{"compound": "Ta substituting for Al at the Σ3 (111)[1-10] symmetric tilt grain boundary in CsCl-type NiAl", "system": "one solute atom per 0.57 nm²", "method": "PBEsol", "remark": "not checked against measurements", "segregation energy from a substitutional site in bulk NiAl (negative if bound) (most stable site) [eV]": -0.66}